Computed values

AlI3 adsorbed on the Al/Cu-terminated (101) surface of θ-CuAl2 | detailed balance with unit sticking on rev-vdW-DF2 (remark: this method missed its lab check on binding energies) | log10 of the desorption rate constant in s⁻¹ (200 °C): -3.1 | log10 of the desorption rate constant in s⁻¹ (300 °C): 0.4 | log10 of the desorption rate constant in s⁻¹ (400 °C): 2.7